Within revPBE, Al5P4As (I-4) (remark: doubtful) is found to have a mean electron mass of 0.33 electron masses.
Nowotny–Juza lithium zinc phosphide was studied in SCAN, where its mean electron mass equals 0.32 electron masses.
Within r²SCAN, a 2D sheet of PtPdSe2Te2 is found to have a mean electron mass of 0.74 electron masses.
fluorite cadmium difluoride was studied in GGA-PBE, where its mean electron mass equals 0.38 electron masses. Experiment gives it an electron mass of 0.4 m_e.
Within GGA-PBE, ScBr2Cl (Pm, No. 6) (remark: doubtful: it relaxed to a cell whose proportions differ from the given one's by over 8%) is found to have a mean electron mass of 1.34 electron masses.
ordered Mo0.5W0.5S3 (P4cc, No. 103) was studied in rev-vdW-DF2, where its mean electron mass equals 0.38 electron masses.
A 2D sheet of CdCl2 (cadmium dichloride) (R-3m, No. 166) (5-layer-thick film) was studied in r2SCAN+D3(BJ), where its mean electron mass equals 0.38 electron masses.
B4P3N (P-43m, No. 215) was studied in GGA-PBEsol, where its mean electron mass equals 0.44 electron masses.
Within GGA-PBEsol, GeWO5 (Cm, No. 8) is found to have a mean electron mass of 1.40 electron masses.
GeBiSbTe4 (P21/m) was studied in GLLB-SC, where its mean electron mass equals 0.14 electron masses.
Sb4SeSTe4 (Pm, No. 6) was studied in GGA-PBE, where its mean electron mass equals 0.16 electron masses.
Bi3SbPO4Cl (Cm, No. 8) was studied in GGA-PBE, where its mean electron mass equals 0.35 electron masses.
Within BLYP+D3, Cd2Zn6S6TeSe (Pm, No. 6) is found to have a mean electron mass of 0.13 electron masses.
Na2LiN3C3O3 (Cm, No. 8) was studied in GGA-PBE, where its mean electron mass equals 0.67 electron masses.
Within r2SCAN+D3(BJ), a sheet of In2SeS (R3m) (3 layers) is found to have a mean electron mass of 0.19 electron masses.
Zr2SiGeO8 (Pmmm, No. 47) was studied in mBJ, where its mean electron mass equals 0.60 electron masses.
A sheet of 1T-SnSe2 (P-3m1) (1 layer) was studied in LDA, where its mean electron mass equals 0.31 electron masses.
SrCaMg2O8 (P-1, No. 2) was studied in LDA, where its mean electron mass equals 1.71 electron masses.
Within revPBE, Cs4BrCl3 (Im-3m) is found to have a mean electron mass of 0.37 electron masses.
Al2PAs (R3m) was studied in TPSS, where its mean electron mass equals 0.32 electron masses.
Within r2SCAN+D3(BJ), a 2D sheet of WMoSSe3 (Cm, No. 8) (2-layer-thick film) (remark: doubtful) is found to have a mean electron mass of 0.51 electron masses.
Within GGA-PBE, Mg2CdZnO4 (Cm, No. 8) is found to have a mean electron mass of 0.22 electron masses.
SnGe2S4O2 (P1, No. 1) was studied in GGA-PBEsol, where its mean electron mass equals 0.36 electron masses.
GePbN2O (Cm, No. 8) was studied in GGA-PBEsol, where its mean electron mass equals 0.24 electron masses.